First-principles data

the reactant complex of the gas-phase abstraction Ru(C2H5)Cp(CO)2 + F → Ru(C2H4)Cp(CO)2 + HF (total electron spin 1/2) was studied in ωB97X-D3(BJ), where its C-H bond length (bond that breaks during the reaction) equals 1.10 Å, its C–H Mayer BO (bond cleaved in the reaction) equals 0.96, its F-H bond distance (bond that forms during the reaction) equals 2.92 Å and its fluorine-hydrogen bond order from Mayer analysis for the bond that the reaction forms equals 0.00.

Within ωB97X-D3(BJ), the pre-abstraction complex for Pt(CH3)2(CO)2 + OH → Pt(CH2)(CH3)(CO)2 + H2O (gas phase) (total electron spin 1/2) is found to have a C-H bond length (bond that breaks during the reaction) of 1.10 Å, a C–H Mayer BO (bond cleaved in the reaction) of 0.95, an O-H bond distance (bond that forms during the reaction) of 2.87 Å and an oxygen-hydrogen bond order from Mayer analysis for the bond that the reaction forms of 0.00.

Within ωB97X-D3(BJ), the gas-phase abstraction Sc(Me-amd)3 + H → Sc(CH3NC(CH3)NCH2)(Me-amd)2 + H2 (Me-amd: N,N'-dimethylacetamidinate) is found to have a first reactant's reacting C–H bond length of 1.11 Å, a Mayer bond order in reactant 1 of the C–H bond involved in the reaction of 0.95, a Sc partial charge in the first reactant (Hirshfeld scheme) of 0.50 e and a Hirshfeld (stockholder) charge on the carbon atom at the site of reaction in the first reactant of -0.06 e.

Within ωB97X-D3(BJ), the reactant complex of the gas-phase abstraction Rh(C2H4)2(acac) + O → Rh(CH3C(O)CHC(CH2)O)(C2H4)2 + OH (triplet; acac: acetylacetonate) is found to have a C-H bond length (bond that breaks during the reaction) of 1.10 Å, a C–H Mayer BO (bond cleaved in the reaction) of 0.95, an O-H bond distance (bond that forms during the reaction) of 4.31 Å and an oxygen-hydrogen bond order from Mayer analysis for the bond that the reaction forms of 0.00.

the reactant complex of the gas-phase abstraction Sc(Me-amd)Cp2 + CH3 → Sc(CH3NC(CH2)NCH3)Cp2 + CH4 (doublet; Me-amd: N,N'-dimethylacetamidinate) was studied in ωB97X-D3(BJ), where its C-H bond length (bond that breaks during the reaction) equals 1.10 Å, its C–H Mayer BO (bond cleaved in the reaction) equals 0.94, its C-H bond distance (bond that forms during the reaction) equals 2.96 Å and its carbon-hydrogen bond order from Mayer analysis for the bond that the reaction forms equals 0.00.

the reactant complex (RC) of the oxidative addition Ru(PF3)4(g) + CH4(g) → RuH(CH3)(PF3)4(g) (spin singlet) was studied in ωB97X-D3(BJ), where its C-H bond length (bond that breaks during the reaction) equals 1.13 Å, its C–H Mayer BO (bond cleaved in the reaction) equals 0.85, its Ru-C bond distance (bond that forms during the reaction) equals 2.72 Å, its ruthenium-carbon bond order from Mayer analysis for the bond that the reaction forms equals 0.21, its Ru-H bond distance (bond that forms during the reaction) equals 2.03 Å and its ruthenium-hydrogen bond order from Mayer analysis for the bond that the reaction forms equals 0.16.

Within ωB97X-D3(BJ), the transition state of the gas-phase abstraction Ti(N(CH3)2)2Cl2 + CH3 → Ti(CH3NCH2)(N(CH3)2)Cl2 + CH4 (on the doublet potential energy surface) is found to have a C···H separation in the bond undergoing cleavage of 1.27 Å, a MBO of the breaking C–H bond of 0.60, a C-H distance (forming bond) of 1.46 Å and a Mayer bond index for the forming C-H bond of 0.43.

Within ωB97X-D3(BJ), the reactant complex of the gas-phase abstraction Pt(MeCp)(CH3)3 + O → Pt(cyclo[C(CH2)CHCHCHCH])(CH3)3 + OH (triplet) is found to have a C-H bond length (bond that breaks during the reaction) of 1.10 Å, a C–H Mayer BO (bond cleaved in the reaction) of 0.94, an O-H bond distance (bond that forms during the reaction) of 2.44 Å and an oxygen-hydrogen bond order from Mayer analysis for the bond that the reaction forms of 0.00.

Within ωB97X-D3(BJ), the transition state of the gas-phase abstraction Ru(cymene)(chd) + CH3 → Ru(cyclo[C(C(CH3)2)CHCHC(CH3)CHCH])(chd) + CH4 (doublet path; chd: 1,3-cyclohexadiene, cymene: p-cymene) is found to have a C···H separation in the bond undergoing cleavage of 1.28 Å, a MBO of the breaking C–H bond of 0.52, a C-H distance (forming bond) of 1.43 Å and a Mayer bond index for the forming C-H bond of 0.52.

Within ωB97X-D3(BJ), the gas-phase oxidative addition Ru(cymene) + CH4 → RuH(cymene)(CH3) (cymene: p-cymene) is found to have a distance in the product between the formerly bonded C and H atoms of 2.39 Å, a product Mayer bond order for the broken carbon–hydrogen bond of 0.05, a Ru–C internuclear separation for the product's new bond of 2.06 Å, a product Mayer bond order for the newly created Ru–C bond of 0.98, a Ru–H internuclear separation for the product's new bond of 1.61 Å and a product Mayer bond order for the newly created Ru–H bond of 0.90.

Within ωB97X-D3(BJ), the reactant complex of the gas-phase abstraction Ti(N(CH3)2)3Cp + OH → Ti(CH3NCH2)(N(CH3)2)2Cp + H2O (total electron spin 1/2) is found to have a C-H bond length (bond that breaks during the reaction) of 1.10 Å, a C–H Mayer BO (bond cleaved in the reaction) of 0.94, an O-H bond distance (bond that forms during the reaction) of 2.17 Å and an oxygen-hydrogen bond order from Mayer analysis for the bond that the reaction forms of 0.00.

the transition state of the gas-phase abstraction Cu(hfac)(cod) + OH → Cu(cyclo[CH2CH2CHCHCH2CHCHCH])(hfac) + H2O (doublet path; cod: 1,5-cyclooctadiene, hfac: hexafluoroacetylacetonate) was studied in ωB97X-D3(BJ), where its C···H separation in the bond undergoing cleavage equals 1.34 Å, its MBO of the breaking C–H bond equals 0.55, its O-H distance (forming bond) equals 1.30 Å and its Mayer bond index for the forming O-H bond equals 0.37.

the reactant complex of the gas-phase abstraction Hf(N(CH3)2)4 + CH3 → Hf(CH3NCH2)(N(CH3)2)3 + CH4 (doublet) was studied in ωB97X-D3(BJ), where its C-H bond length (bond that breaks during the reaction) equals 1.11 Å, its C–H Mayer BO (bond cleaved in the reaction) equals 0.93, its C-H bond distance (bond that forms during the reaction) equals 2.64 Å and its carbon-hydrogen bond order from Mayer analysis for the bond that the reaction forms equals 0.03.

Within ωB97X-D3(BJ), the Ti(CH3)Cl3 + O → Ti(CH2)Cl3 + OH abstraction transition state in the gas phase (along the triplet reaction path) is found to have a C···H separation in the bond undergoing cleavage of 1.29 Å, a MBO of the breaking C–H bond of 0.51, an O-H distance (forming bond) of 1.23 Å and a Mayer bond index for the forming O-H bond of 0.48.

Within ωB97X-D3(BJ), the reactant complex of the gas-phase abstraction Ru(cymene)(chd) + CH3 → Ru(cyclo[CH2CHCHCHCHCH])(cymene) + CH4 (doublet; chd: 1,3-cyclohexadiene, cymene: p-cymene) is found to have a C-H bond length (bond that breaks during the reaction) of 1.10 Å, a C–H Mayer BO (bond cleaved in the reaction) of 0.93, a C-H bond distance (bond that forms during the reaction) of 3.05 Å and a carbon-hydrogen bond order from Mayer analysis for the bond that the reaction forms of 0.00.

Within ωB97X-D3(BJ), the gas-phase abstraction W((CH3)3CN)2(N(CH3)2)2 + H → W(CH3C(CH2)(CH3)N)((CH3)3CN)(N(CH3)2)2 + H2 is found to have a first reactant's reacting C–H bond length of 1.10 Å, a Mayer bond order in reactant 1 of the C–H bond involved in the reaction of 0.96, a W partial charge in the first reactant (Hirshfeld scheme) of 0.65 e and a Hirshfeld (stockholder) charge on the carbon atom at the site of reaction in the first reactant of -0.12 e.

Within ωB97X-D3(BJ), the transition state of the gas-phase abstraction Sc(acac)3 + CH3 → Sc(CH3C(O)CHC(CH2)O)(acac)2 + CH4 (doublet path; acac: acetylacetonate) is found to have a C···H separation in the bond undergoing cleavage of 1.29 Å, a MBO of the breaking C–H bond of 0.56, a C-H distance (forming bond) of 1.40 Å and a Mayer bond index for the forming C-H bond of 0.49.

the reactant complex of the gas-phase abstraction Ni(Me-amd)2 + H → Ni(CH3NC(CH3)NCH2)(Me-amd) + H2 (doublet; Me-amd: N,N'-dimethylacetamidinate) was studied in ωB97X-D3(BJ), where its C-H bond length (bond that breaks during the reaction) equals 1.10 Å, its C–H Mayer BO (bond cleaved in the reaction) equals 0.97, its H–H distance (bond formed in the reaction) equals 2.94 Å and its Mayer bond index for the H-H bond formed by the reaction equals 0.00.

Within ωB97X-D3(BJ), the product complex of the gas-phase abstraction Ni(Me-amd)2 + OH → Ni(CH3NC(CH3)NCH2)(Me-amd) + H2O (doublet; Me-amd: N,N'-dimethylacetamidinate) is found to have a C-H bond length (bond that breaks during the reaction) of 3.36 Å, a C–H Mayer BO (bond cleaved in the reaction) of 0.00, an O-H bond distance (bond that forms during the reaction) of 0.97 Å and an oxygen-hydrogen bond order from Mayer analysis for the bond that the reaction forms of 0.98.

the transition state of the gas-phase abstraction Ti(N(CH3)2)2Cl2 + H → Ti(CH3NCH2)(N(CH3)2)Cl2 + H2 (on the doublet potential energy surface) was studied in ωB97X-D3(BJ), where its C···H separation in the bond undergoing cleavage equals 1.26 Å, its MBO of the breaking C–H bond equals 0.60, its hydrogen–hydrogen separation in the developing bond equals 1.05 Å and its Mayer bond order of the forming H-H bond equals 0.37.